First-principles data

According to GAM, Cs₂AgTlF₆ (Fm-3m) has a formation energy from the elements of -2.24 eV atom⁻¹.
At the MS-PBEl level, Y₃SbBi₂ (P-3m1) shows a formation energy from the elements of -1.07 eV atom⁻¹.
According to MS0, Sr2CdSb2 (Cmc21) has a formation energy from the elements of -0.90 eV atom⁻¹.
At the N12 level, LaAgSSe (R-3m) shows a formation energy from the elements of -1.29 eV atom⁻¹.
According to PET-MAD-S 1.6 (machine-learned potential), NaAlSbH (R3m) has a formation energy from the elements of -0.32 eV atom⁻¹.
According to r2SCAN meta-GGA, Sr₆Bi₃IBr₂ (C2/m) has a formation energy from the elements of -1.60 eV atom⁻¹.
At the PET-OMAD-S (machine-learned potential) level, TiWInC (P-6m2) shows a formation energy from the elements of -0.39 eV atom⁻¹.
According to PET-OMat-S (machine-learned potential), La2CoSi (R3m) has a formation energy from the elements of -0.49 eV atom⁻¹.
According to DFT-LDA, SrTaNO2 (P4mm) has a formation energy from the elements of -2.92 eV atom⁻¹.
According to SevenNet-l3i5 (machine-learned potential), SrCa₂As₂ (P-3m1) has a formation energy from the elements of -1.17 eV atom⁻¹.
At the DFT-LDA level, MoVB₄ (Immm) (remark: doubtful: it includes the strain energy of another functional's geometry) shows a formation energy from the elements of -0.56 eV atom⁻¹.
According to HSE06 hybrid DFT, Sr₂NiAl₂Ga (P-6m2) (remark: doubtful: it includes the strain energy of another functional's geometry) has a formation energy from the elements of -0.25 eV atom⁻¹.
At the DFT-LDA level, Zn2Ni3Si (R-3m) shows a formation energy from the elements of -0.35 eV atom⁻¹.
At the PET-OMat-S (machine-learned potential) level, ScNbRh₄ (F-43m) shows a formation energy from the elements of -0.41 eV atom⁻¹.
According to r2SCAN meta-GGA, La₂Ir₃Ga (R-3m) has a formation energy from the elements of -0.80 eV atom⁻¹.
At the r2SCAN+rVV10 level, Fe₅MoGe₂ (P-4m2) (remark: doubtful: it includes the strain energy of another functional's geometry) shows a formation energy from the elements of 0.04 eV atom⁻¹.